formula, symmetry, system, experimental value, method, result
tetragonal ZrCo2As2, "I4/mmm, No. 139", cell parameters taken from ZrCo2P2, -, PBEsol, density of states within about 0.2 eV of the Fermi energy 0.486 states/eV per atom; spin polarization ratio near the Fermi energy -6.52 %; maximum site-projected spin moment 0.477 μ_B
trigonal Zr3S4Te2, "P-3m1, No. 164", pressurized to 1.5 GPa, -, TPSS, density of states within about 0.2 eV of the Fermi energy 0.253 states/eV per atom
Ca2NiPtIn4, Amm2, -, -, PBEsol, density of states within about 0.2 eV of the Fermi energy 0.421 states/eV per atom; Voigt–Reuss–Hill shear modulus 33.20 GPa; E_Hill 86.16 GPa; polycrystalline Poisson's ratio ν (Hill average) 0.298; aggregate compressional wave velocity V_P 3.877 km/s; polycrystalline transverse sound velocity 2.081 km/s
tetragonal PdCuAsO, "P4/nmm, No. 129", -, -, HSE06, density of states within about 0.2 eV of the Fermi energy 0.537 states/eV per atom
orthorhombic MgIr3, "Imm2, No. 44", (001)-plane biaxial strain: -1.5%, -, PBEsol, density of states within about 0.2 eV of the Fermi energy 0.456 states/eV per atom; average v_F 5.663 10⁵ m/s; strain energy per atom 10.74 meV/atom; ⟨σ_∥⟩ (tension positive) -8.356 GPa
B19 TiPd, Pmma, +2.4% biaxial strain in the (100) plane, -, r2SCAN+rVV10, density of states within about 0.2 eV of the Fermi energy 1.050 states/eV per atom; average v_F 3.043 10⁵ m/s
B2 CoFe, Pm-3m, -, ordered moment 2.9 μB (for Fe), r2SCAN+rVV10, density of states within about 0.2 eV of the Fermi energy 0.347 states/eV per atom; average v_F 6.601 10⁵ m/s; spin polarization ratio near the Fermi energy -26.54 %; maximum site-projected spin moment 3.092 μ_B
cubic HfRuRhGa, "F-43m, No. 216", (001)-plane biaxial strain: +4.5%, -, r2SCAN, density of states within about 0.2 eV of the Fermi energy 0.169 states/eV per atom; average v_F 3.831 10⁵ m/s; strain energy per atom 68.94 meV/atom; ⟨σ_∥⟩ (tension positive) 15.32 GPa